amorphous SiO2 surface with 4.1 OH groups per nm², band of the Si-O stretch of OH bonded to Si (mixed with the motion of the slab's own bonds; the higher in wavenumber of 2 such; one mode per cell) at the reacting site before the step O-H* + Si(nPr)Cl3 → O-Si(nPr)Cl2* + HCl, lateral cell size 1.5 nm²
functional: rev-vdW-DF2
remark: one small patch, and a learned potential made the glass
avg. bond length (stretching bonds): 1.634 Å

bare Si(001)-2×1, band of the symmetric Si-H stretch of SiH2 bonded to Si (one mode per cell) at the reacting site after the step Si2H6(g) → Si2H5* + H* (at the two atoms of one dimer (bare Si and bare Si)), lateral cell size 2.4 nm²
functional: rev-vdW-DF2
remark: the product may have lower forms
avg. bond length (stretching bonds): 1.496 Å